Calculated properties

r2SCAN ΔSCF run on amorphous In-Ga-O with In:Ga = 2:1, O atom (neighbours Ga at 2.02 Å (which has 5 O), Ga at 2.02 Å (5 O), In at 2.11 Å (5 O), In at 2.36 Å (6 O); 3.03 Å from the defect) at an O vacancy (charge 0; the missing O was bonded to 2 In and 2 Ga; nearest metals In at 1.8 Å, Ga at 1.8 Å, In at 2.1 Å, Ga at 2.3 Å and Ga at 3.7 Å) (remark: not checked against measurements; a learned potential made the glass) finished: EB(O 1s) − ⟨EB(O 1s, defect-free film)⟩ = -0.07 eV
CCSD(T) with measured sublimation enthalpies and rev-vdW-DF2's formation energy of the solid run on reaction ScCp2Cl(g) + 12 Al(CH3)2Cl(g) → Al3Sc(s) + 2 AlCp(g) + 6 Al(CH3)Cl2(g) + AlCl(g) + 18 CH3(g) finished: enthalpy of reaction at 298 K = 36.09 eV